[transition-state theory on r2SCAN+rVV10 (no better than guessing on published processes)] clean W(110) surface versus an a-HfO₂ surface with 6.7 OH groups per nm², initial uptake of tetrakis(dimethylamido)hafnium after the inhibitor trimethoxy(phenyl)silane (100 Pa; a layer with a one-molecule gap in each cell wherever it stays), precursor at 10 Pa (remark: this method missed its lab check on sticking probabilities; first steps on ideal surfaces, not a film's selectivity; one patch of a glass that a learned potential made; the limits are for a further step that takes 1 s or no time; this approach missed its lab check on selectivity; uptake on HfO2 is rough; uptake on W(110) may be too high): lower limit of log10 of the uptake rate on W(110) over that on HfO2 (150 °C) = 7.2, lower limit of log10 of the uptake rate on W(110) over that on HfO2 (250 °C) = 8.0, upper limit of log10 of the uptake rate on W(110) over that on HfO2 (150 °C) = 9.8, upper limit of log10 of the uptake rate on W(110) over that on HfO2 (250 °C) = 9.6